Computed values

Formula & Space group & Case & Method & Remark & Result \\
\hline
bare (100) face of MgO & - & surface Mg atom (bonded to 5 O; 2.2 Å below the adsorbate-free surface's top heavy atom) beside intact adsorbed Mo(CO)6, θ = 0.71 nm⁻² & r²SCAN ΔSCF on r²SCAN+rVV10 geometries & its lab check passed, but had no case like this; its calibration, in a metal, may not carry over; a bond of the surface opens & Mg 2p3/2 binding energy (referenced to the vacuum level of the adsorbate-free surface, calibrated to one measured line) 53.60 eV \\
amorphous In-Ga-Zn oxide (In:Ga:Zn = 1:2:1) & - & Ga atom (bonded to 5 O at 1.88 to 2.02 Å), defect-free, quenched sample 8 & LAK on r²SCAN geometries & such values missed their lab check; a learned potential made the glass & ⁷¹Ga quadrupolar coupling constant C_Q -15.2 MHz \\
monoclinic HfO2 & P21/c & S on O's site next to Zr on Hf's site, charge +1, spin 1/2, on the O site with 3 Hf at a mean 2.08 Å, about C1 symmetry, nucleus: O with 1 Zr at 2.06 Å and 2 Hf at 2.10 to 2.15 Å, 3.0 Å from the atom with the most spin & r²SCAN on HSE06 geometries & this charge is never the stable one & e²qQ/h for ¹⁷O 1.53 MHz; Voronoi spin population of the atom 0.027 electrons \\
W & Pm$\bar{3}$n & Ir$_{i}$ migration & optB86b-vdW on r²SCAN geometries & not checked against measurements & solution energy at the highest saddle point, relative to bulk Ir 7.14 eV \\
clean Ge(100)-p(2×2) with buckled dimers & - & C atom (bonded to 2 O and C, and to Ge of the surface) of intact adsorbed CF3COOH, θ = 0.78 nm⁻² & PBEsol ΔSCF on r²SCAN+rVV10 geometries & - & C 1s binding energy (referenced to the vacuum level of the adsorbate-free surface, calibrated to one measured line) 291.56 eV \\
ordered In$_{0.5}$Al$_{0.5}$P & P$\bar{4}$m2 & zinc-for-indium substitution (Zn$_{In}$) & r2SCAN & - & shortest Zn–P bond length, q = 0 2.37 Å; Δr(Zn) from the lattice site, q = 0 0.06 Å; shortest Zn–P bond length, q = -1 2.39 Å; Δr(Zn) from the lattice site, q = -1 0.01 Å \\
a bilayer of SnSSe (Se-Sn-S from the bottom) on GaSe midway between AbbA BaC and AbbA CbA stacking & - & sites lettered from the bottom, anions in capitals, strained to a common lattice & rev-vdW-DF2 & not checked against measurements; sensitive to the choice of valence shells & stacking energy relative to AbbA BaC 13.78 meV per unit cell; interlayer separation measured between the facing planes of atoms 3.261 Å \\
dissociation of adsorbed SiCl$_{3}$F into adsorbed SiCl$_{3}$ and F on Ni/Si-terminated NiSi(010) (b < a < c setting) & - & - & RPBE//rev-vdW-DF2 & only an estimate, as no saddle converged; the reactant is unbound in this method, so this means little & activation energy (E$_{a}$) relative to the adsorbed reactant state 0.75 eV \\
Q³ α-cristobalite SiO$_{2}$(101) surface (4.9 SiOH nm⁻²) & - & band of the symmetric C-H stretch of CH3 bonded to In (2 modes per cell) at the reacting site after the step Hf-O-H* + InMe3 → Hf-O-InMe2* + CH4 (earlier: HfCl4 binds at O-H and loses Cl as HCl, then H2O replaces the grafted group's Cl with OH, releasing HCl (three times)), slab model with a cell area of 1.6 nm² & r²SCAN+rVV10 & not checked against measurements; the product may have lower forms & I$_{IR}$ per cell (E ⊥ surface) 10 km/mol \\
wurtzite AlN & P63mc & Mg on Al's site next to interstitial H, charge +1, spin 1/2, about Cs symmetry, nucleus: Mg with 4 N at 1.98 to 2.23 Å, part of the defect, 2.23 Å from the atom with the most spin & DD-PBE0 on HSE06 geometries & the sign means little, as η is near 1 & magnesium-25 quadrupole coupling constant eQV_zz/h -17.1 MHz \\
the aqueous cleavage of the Ti-O bond of Ti(OH)2F-OTi(OH)3 (a cluster model of TiO2) by acid hydrolysis with H3O⁺ & - & 3 further explicit waters, etchant at 1 mol/L, hydrolysis & ωB97M-V/C-PCM//B3LYP-D4 & this method missed its lab check; the metal has fewer neighbors than in many solids, so may react far more easily than its film; the metal may hold too few waters; ωB97M-V's barriers on metals are below measured ones; forms with a further bridge, which can be much lower, were left out & ΔG‡ at 25 °C (maximum rise in G from the reactants or any prior minimum) 58.3 kJ mol⁻¹; log10 of the per-bond transition state theory rate in s⁻¹ at 25 °C in 1 M etchant 2.6 \\
CoSi & P213 & cleavage on the (110) plane, B20 structure & r2SCAN & this method missed its lab check; r2SCAN probably overstates the clean faces' magnetism; leaves out plastic flow and lattice trapping & minimum Griffith mode-I fracture toughness over crack-front directions 1.23 MPa m^0.5; mode I critical stress intensity factor from the Griffith criterion, maximized over crack-front directions 1.24 MPa m^0.5 \\
alpha-Al$_{2}$O$_{3}$ & R$\bar{3}$c & complex formed by an yttrium-for-aluminum substitution and a vacant oxygen site (Y$_{Al}$–Va$_{O}$), charge +1, spin 1/2, about C1 symmetry, nucleus: Y with 9 O at 2.07 to 3.04 Å, part of the defect, 3.06 Å from the atom with the most spin & r²SCAN on HSE06 geometries & the isotropic part lacks core polarization & ⁸⁹Y Fermi contact coupling a$_{iso}$ -143 MHz; axial component b of the ⁸⁹Y hyperfine tensor (where A∥ = a + 2b) -13.1 MHz \\
AlSb:C (F-43m, N_C = 2.7×10²⁰ cm⁻³, 1.56% of Sb sites) & - & neutral dopants in a periodic supercell, lattice constants fixed at the undoped r2SCAN+rVV10 values, without SOC & TASK on r²SCAN geometries & not checked against measurements & computed undoped host band gap 2.083 eV \\
AlH(CH$_{3}$)$_{2}$_ads → AlH(CH$_{3}$)_ads + CH$_{3}$_ads on the Al/Ir-terminated (110) face of IrAl (areal density of preadsorbed Ir = 15.6 nm⁻²) & - & periodic surface cell of 1.02 square nanometres & harmonic transition-state theory on r²SCAN+rVV10//rev-vdW-DF2 & the same calculation in rev-vdW-DF2 missed its lab check on clean surfaces' barriers; further bonds break past the saddle & log10 γ at 300 °C, γ = reaction probability per gas-surface collision 0.0 \\
ordered Hf$_{0.5}$Zr$_{0.5}$O$_{2}$ & Pc & lanthanum-for-hafnium substitution (La$_{Hf}$), overall spin moment 1 μB when the defect charge is 0, 0 μB when it is -1 & HSE06 & the same atoms are lower as another defect; such values missed their lab check & effective phonon frequency ħΩ for charge state 0 in the 0/-1 configuration coordinate diagram 28 meV; Franck–Condon shift d$_{FC}$ in charge state -1, from the geometry of charge state 0 1.44 eV; electron–phonon coupling strength (Huang–Rhys factor) in charge state -1, from the geometry of charge state 0 42; effective phonon frequency ħΩ for charge state -1 in the 0/-1 configuration coordinate diagram 30 meV; emission bandwidth at 0 K for electron capture by a center of charge 0 0.60 eV \\